Simulation summary

Within binary-encounter-Bethe (BEB) theory on G0W0 levels//ωB97X-D3(BJ), gaseous COI2 (name: diiodooxocarbon) (remark: this method missed its lab check) is found to have a peak total electron-impact ionization cross section of 13.5 Å².

gaseous SiCl(OH)2 (name: chlorodihydroxosilicon) was studied in binary-encounter-Bethe (BEB) theory on Hartree-Fock orbitals with an ωB97M-V threshold (remark: this method missed its lab check), where its peak total electron-impact ionization cross section equals 9.03 Å².

Within binary-encounter-Bethe (BEB) theory on G0W0 levels//ωB97X-D3(BJ), gaseous SiH3(OH) (name: silanol) (remark: this method missed its lab check) is found to have a peak total electron-impact ionization cross section of 6.11 Å².

Within binary-encounter-Bethe (BEB) theory on G0W0 levels//ωB97X-D3(BJ), gaseous IrOCl3 (name: trichlorooxoiridium) (remark: not checked against measurements) is found to have a peak total electron-impact ionization cross section of 16.8 Å² and an electron energy at the peak of the ionization cross section of 75 eV.

gaseous Sc(OEt)3 (name: triethoxoscandium) was studied in binary-encounter-Bethe (BEB) theory on G0W0 levels//ωB97X-D3(BJ) (remark: not checked against measurements), where its peak total electron-impact ionization cross section equals 27.5 Å² and its electron energy at the peak of the ionization cross section equals 78 eV.

gaseous BMe(OH) (name: hydroxo(methyl)boron) was studied in binary-encounter-Bethe (BEB) theory on G0W0 levels//ωB97X-D3(BJ) (remark: this method missed its lab check), where its peak total electron-impact ionization cross section equals 7.16 Å².

gaseous Al(CF3)Cl (name: chloro(trifluoromethyl)aluminium) was studied in binary-encounter-Bethe (BEB) theory on Hartree-Fock orbitals with an ωB97M-V threshold (remark: this method missed its lab check), where its peak total electron-impact ionization cross section equals 9.68 Å².

Within binary-encounter-Bethe (BEB) theory on Hartree-Fock orbitals with an ωB97M-V threshold, gaseous SiI4 (name: silicon tetraiodide) (remark: this method missed its lab check) is found to have a peak total electron-impact ionization cross section of 23.4 Å².

Within binary-encounter-Bethe (BEB) theory on G0W0 levels//ωB97X-D3(BJ), gaseous ClNO (name: nitrosyl chloride) (remark: this method missed its lab check) is found to have a peak total electron-impact ionization cross section of 6.54 Å².

Within binary-encounter-Bethe (BEB) theory on Hartree-Fock orbitals with an ωB97M-V threshold, gaseous GeHBr2 (name: dibromogermyl radical) (remark: this method missed its lab check) is found to have a peak total electron-impact ionization cross section of 11.6 Å².

gaseous GaH3(C2H4) (name: (ethylene)trihydridogallium) was studied in binary-encounter-Bethe (BEB) theory on Hartree-Fock orbitals with an ωB97M-V threshold (remark: this method missed its lab check), where its peak total electron-impact ionization cross section equals 9.49 Å².

Within binary-encounter-Bethe (BEB) theory on G0W0 levels//ωB97X-D3(BJ), gaseous VCl3(OtBu) (name: (tert-butoxo)trichlorovanadium) (remark: not checked against measurements) is found to have a peak total electron-impact ionization cross section of 26.3 Å² and an electron energy at the peak of the ionization cross section of 75 eV.

gaseous c-C3F6O (name: hexafluoropropylene oxide) was studied in binary-encounter-Bethe (BEB) theory on G0W0 levels//ωB97X-D3(BJ) (remark: this method missed its lab check), where its peak total electron-impact ionization cross section equals 12.3 Å².

Within binary-encounter-Bethe (BEB) theory on Hartree-Fock orbitals with an ωB97M-V threshold, gaseous SnCl2(CO) (name: carbonyldichlorotin) (remark: this method missed its lab check) is found to have a peak total electron-impact ionization cross section of 12.6 Å².

gaseous hfac (name: the neutral radical of the hexafluoroacetylacetonato ligand) was studied in binary-encounter-Bethe (BEB) theory on G0W0 levels//ωB97X-D3(BJ) (remark: this method missed its lab check), where its peak total electron-impact ionization cross section equals 17.4 Å².

Within binary-encounter-Bethe (BEB) theory on Hartree-Fock orbitals with an ωB97M-V threshold, gaseous BCl3(SMe2) (name: trichloro(dimethyl sulfide)boron) (remark: this method missed its lab check) is found to have a peak total electron-impact ionization cross section of 20.0 Å².

Within binary-encounter-Bethe (BEB) theory on G0W0 levels//ωB97X-D3(BJ), gaseous Si(OH) (name: hydroxosilicon) (remark: this method missed its lab check) is found to have a peak total electron-impact ionization cross section of 5.81 Å².

gaseous SeS2 (name: selenium disulfide) was studied in binary-encounter-Bethe (BEB) theory on Hartree-Fock orbitals with an ωB97M-V threshold (remark: this method missed its lab check; its ionization threshold is unsure; spin-contaminated), where its peak total electron-impact ionization cross section equals 10.9 Å².

gaseous WCl5(NEt2) (name: pentachloro(diethylamido)tungsten) was studied in binary-encounter-Bethe (BEB) theory on Hartree-Fock orbitals with an ωB97M-V threshold (remark: not checked against measurements), where its peak total electron-impact ionization cross section equals 30.8 Å² and its electron energy at the peak of the ionization cross section equals 75 eV.

gaseous Al(vinyl)2 (name: divinylaluminium) was studied in binary-encounter-Bethe (BEB) theory on Hartree-Fock orbitals with an ωB97M-V threshold (remark: this method missed its lab check), where its peak total electron-impact ionization cross section equals 13.4 Å².

gaseous GeCl3(NEt2) (name: trichloro(diethylamino)germane) was studied in binary-encounter-Bethe (BEB) theory on G0W0 levels//ωB97X-D3(BJ) (remark: this method missed its lab check), where its peak total electron-impact ionization cross section equals 26.8 Å².

Within binary-encounter-Bethe (BEB) theory on Hartree-Fock orbitals with an ωB97M-V threshold, gaseous SeBr3 (name: selenium tribromide) (remark: this method missed its lab check) is found to have a peak total electron-impact ionization cross section of 15.5 Å².

Within binary-encounter-Bethe (BEB) theory on G0W0 levels//ωB97X-D3(BJ), gaseous H2NCH2CH2NH2 (name: ethylenediamine) (remark: this method missed its lab check) is found to have a peak total electron-impact ionization cross section of 11.4 Å².

gaseous TiCl3(NH2) (name: amidotrichlorotitanium) was studied in binary-encounter-Bethe (BEB) theory on G0W0 levels//ωB97X-D3(BJ) (remark: not checked against measurements), where its peak total electron-impact ionization cross section equals 16.4 Å² and its electron energy at the peak of the ionization cross section equals 72 eV.

gaseous WCl5(SMe) (name: pentachloro(methanethiolato)tungsten) was studied in binary-encounter-Bethe (BEB) theory on G0W0 levels//ωB97X-D3(BJ) (remark: not checked against measurements), where its peak total electron-impact ionization cross section equals 29.6 Å² and its electron energy at the peak of the ionization cross section equals 67 eV.

gaseous HfF4 (name: hafnium tetrafluoride) was studied in binary-encounter-Bethe (BEB) theory on G0W0 levels//ωB97X-D3(BJ) (remark: not checked against measurements), where its peak total electron-impact ionization cross section equals 8.18 Å² and its electron energy at the peak of the ionization cross section equals 116 eV.

Within binary-encounter-Bethe (BEB) theory on G0W0 levels//ωB97X-D3(BJ), gaseous AlHFCl (name: chlorofluorohydridoaluminium) (remark: this method missed its lab check) is found to have a peak total electron-impact ionization cross section of 7.25 Å².

gaseous Ag(PF3) (name: (trifluorophosphine)silver) was studied in binary-encounter-Bethe (BEB) theory on G0W0 levels//ωB97X-D3(BJ) (remark: not checked against measurements), where its peak total electron-impact ionization cross section equals 12.1 Å² and its electron energy at the peak of the ionization cross section equals 93 eV.

Within binary-encounter-Bethe (BEB) theory on G0W0 levels//ωB97X-D3(BJ), gaseous CuCl(SMe2) (name: chloro(dimethyl sulfide)copper) (remark: not checked against measurements) is found to have a peak total electron-impact ionization cross section of 16.2 Å² and an electron energy at the peak of the ionization cross section of 86 eV.

gaseous RhOBr2 (name: dibromooxorhodium) was studied in binary-encounter-Bethe (BEB) theory on G0W0 levels//ωB97X-D3(BJ) (remark: not checked against measurements), where its peak total electron-impact ionization cross section equals 14.8 Å² and its electron energy at the peak of the ionization cross section equals 72 eV.

gaseous Ti(C5Me5)H3 (name: trihydrido(pentamethylcyclopentadienyl)titanium) was studied in binary-encounter-Bethe (BEB) theory on G0W0 levels//ωB97X-D3(BJ) (remark: not checked against measurements), where its peak total electron-impact ionization cross section equals 31.8 Å² and its electron energy at the peak of the ionization cross section equals 72 eV.

gaseous SrS (name: strontium monosulfide) was studied in binary-encounter-Bethe (BEB) theory on G0W0 levels//ωB97X-D3(BJ) (remark: this method missed its lab check), where its peak total electron-impact ionization cross section equals 15.8 Å².